Calculated properties

DFT (r2SCAN) gives FeSn$_{4}$ (space group P4/mmm) a bulk modulus B$_{0}$ of 60 GPa.
DFT (r2SCAN) predicts that Y$_{23}$CuAl$_{8}$O$_{48}$ (space group Pm) has an E$_{f}$ of -3.62 eV per atom.
r2SCANh gives ThNH (space group R$\bar{3}$m) an average volume per atom of 15.2 A^3/atom.
DFT-PBEsol predicts that Zr5Pb3O (space group P63/mcm) has a magnetic moment per atom of 0.00 μB per atom.
hybrid DFT (HSE06) gives BaCu$_{2}$O$_{4}$ (space group C2/m) a calculated electronic band gap of 2.86 eV.
r2SCAN+rVV10 gives AgBeAlTe$_{3}$ (space group P2$_{1}$) a smallest principal value of the conduction-band effective mass tensor of 0.41 mₑ, an electron effective mass in the heaviest direction of 0.65 mₑ, an energy separation to the next conduction band at the CBM of 0.44 eV, a minimum energy separation to the next conduction band for states near the CBM of 0.29 eV, an energy of the lowest opposite-spin conduction state above the conduction band minimum of 0.00 eV and an effective hole mass m$_{h}$* along the direction of smallest mass of 0.37 mₑ.
hybrid DFT (HSE06) predicts that Ba6Ga2O9 (space group I4/m) has a calculated minimum direct energy gap of 4.28 eV and a calculated energy gap including spin-orbit interaction of 4.25 eV.
hybrid DFT (HSE06) gives La$_{2}$FeAlO$_{6}$ (space group R$\bar{3}$) an E$_{f}$ of -3.07 eV per atom.
r2SCAN, against HSE06's band edges predicts that N on the O site in Ag$_{2}$Au$_{3}$Sc$_{5}$O$_{10}$ (space group C2/m) has a deepest defect level measured from the nearest band edge of 0.68 eV and a dopant acceptor level above the VBM of 0.68 eV.
r2SCAN+rVV10 predicts that Ta$_{2}$NbTe$_{2}$ (space group I4/mmm) has a volumetric mass density of 10.50 g/cc, an energy relative to competing phases of 47 meV atom⁻¹, a cohesive energy (E$_{coh}$) of 6.01 eV per atom and an electronic DOS g(E$_{F}$) of 0.49 per eV per atom.
DFT (r2SCAN) gives Ba$_{2}$Fe$_{2}$OSe$_{2}$F$_{2}$ (space group I4/mmm) a magnetic moment per atom of 0.00 μB per atom.
DFT (r2SCAN) predicts that a H interstitial defect in DyNiTl (space group P$\bar{6}$2m) (remark: 4f moments left out) has a net cell magnetic moment change ΔM for one added H atom of 0.00 Bohr magnetons.